DFT results

WC predicts that AuCu3-type YSn3 (Pm-3m, #221) (remark: doubtful) has an electronic density of states near the Fermi level (within about 0.2 eV) of 0.484 states/eV per atom. r²SCAN predicts that Mo3Ru5 (Pmm2) (+3% biaxial strain in the (001) plane) has an electronic density of states near the Fermi level (within about 0.2 eV) of 1.005 states/eV per atom, an E_strain of 38.44 meV atom⁻¹ and a half-trace of the in-plane stress tensor (compression negative) of 14.03 GPa. rev-vdW-DF2 predicts that Pt3TeSe5 (P31m, #157) (+3% [11-20] uniaxial strain, lateral dimensions fixed) has an electronic density of states near the Fermi level (within about 0.2 eV) of 0.295 states/eV per atom, an E_strain of 9.308 meV atom⁻¹ and a uniaxial stress σ (positive in tension) of 4.651 GPa. LAK predicts that ordered Nb0.4Ta0.6C (R3m, #160) has an electronic density of states near the Fermi level (within about 0.2 eV) of 0.379 states/eV per atom. r²SCAN gives CuZnO2 (R3m) an electronic density of states near the Fermi level (within about 0.2 eV) of 0.659 states/eV per atom. GGA-PBEsol predicts that a two-dimensional (2D) nanosheet of BaSiCS has an electronic density of states near the Fermi level (within about 0.2 eV) of 0.208 states/eV per atom. GGA-PBE gives Cu3Ge (P-6m2, #187) an electronic density of states near the Fermi level (within about 0.2 eV) of 0.292 states/eV per atom and a Fermi velocity averaged over the Fermi surface of 9.976 10⁵ m/s. GGA-PBE predicts that WRu2N3 (P-6m2) has an electronic density of states near the Fermi level (within about 0.2 eV) of 0.712 states/eV per atom. GGA-PBEsol predicts that a two-dimensional (2D) nanosheet of MoReSe4 (under an in-plane biaxial strain of +2%) has an electronic density of states near the Fermi level (within about 0.2 eV) of 0.500 states/eV per atom, an E_strain of 7.823 meV atom⁻¹ and an average in-plane stress (tensile positive) of 2.039 N/m. r²SCAN gives WPtS4 (P2/m, #10) an electronic density of states near the Fermi level (within about 0.2 eV) of 0.436 states/eV per atom. r²SCAN+rVV10 predicts that L12 NbRu3 has an electronic density of states near the Fermi level (within about 0.2 eV) of 1.072 states/eV per atom, a Fermi velocity averaged over the Fermi surface of 4.961 10⁵ m/s, an arithmetic mean of the Voigt and Reuss shear moduli of 142.2 GPa, a modulus of elasticity (Hill average) of 367.5 GPa, an elastic stiffness c11 of 424.9 GPa and an elastic stiffness c12 of 229.6 GPa. r²SCAN gives ZrVN2 (R-3m) an electronic density of states near the Fermi level (within about 0.2 eV) of 0.467 states/eV per atom and a Fermi velocity averaged over the Fermi surface of 4.530 10⁵ m/s. GGA-PBEsol predicts that In5AgTe3 (P-62m, #189) (with the lattice vectors of Na5AgTe3) has an electronic density of states near the Fermi level (within about 0.2 eV) of 0.410 states/eV per atom. LDA gives YVSe4 (P3m1, #156) (remark: doubtful) an electronic density of states near the Fermi level (within about 0.2 eV) of 0.919 states/eV per atom. GGA-PBE gives IrPt2NiSi4 (Pm) an electronic density of states near the Fermi level (within about 0.2 eV) of 0.258 states/eV per atom. GGA-PBEsol predicts that MgLa2Ni2 (P4/mbm, #127) ((001) biaxial strain, ε∥ = +2%, ε⊥ = 0) (remark: doubtful) has an electronic density of states near the Fermi level (within about 0.2 eV) of 0.815 states/eV per atom and an E_strain of 6.914 meV atom⁻¹. GGA-PBEsol gives AgInSe2 (P4/nmm) (+3% biaxial strain in the (001) plane) an electronic density of states near the Fermi level (within about 0.2 eV) of 0.319 states/eV per atom and a half-trace of the in-plane stress tensor (compression negative) of 2.466 GPa. GGA-PBEsol predicts that α-Sn has an electronic density of states near the Fermi level (within about 0.2 eV) of 0.065 states/eV per atom. PBE+D3(BJ) gives Mo2ReS5Se (P3m1, #156) an electronic density of states near the Fermi level (within about 0.2 eV) of 0.361 states/eV per atom, a spin polarisation near the Fermi level of 23.52 % and a highest spin moment of any atom of 0.434 μB. r²SCAN+rVV10 predicts that InGa2PBi2 (I-4m2, #119) has an electronic density of states near the Fermi level (within about 0.2 eV) of 0.088 states/eV per atom. GGA-PBEsol gives Sc4BN5 (R-3m, #166) an electronic density of states near the Fermi level (within about 0.2 eV) of 0.016 states/eV per atom. GGA-PBE predicts that CdGeN2 (P3m1, #156) ((0001) biaxial strain, ε∥ = +3%, ε⊥ = 0) has an electronic density of states near the Fermi level (within about 0.2 eV) of 0.167 states/eV per atom, a Fermi velocity averaged over the Fermi surface of 1.747 10⁵ m/s, an E_strain of 16.66 meV atom⁻¹ and a half-trace of the in-plane stress tensor (compression negative) of 6.374 GPa. r²SCAN predicts that TiCo (Pm-3m, #221) has an electronic density of states near the Fermi level (within about 0.2 eV) of 0.618 states/eV per atom, a Fermi velocity averaged over the Fermi surface of 4.101 10⁵ m/s, a spin polarisation near the Fermi level of 66.02 % and a highest spin moment of any atom of 1.379 μB. GGA-PBE predicts that α-Ti (P63/mmc, #194) has an electronic density of states near the Fermi level (within about 0.2 eV) of 1.093 states/eV per atom and a Fermi velocity averaged over the Fermi surface of 2.711 10⁵ m/s.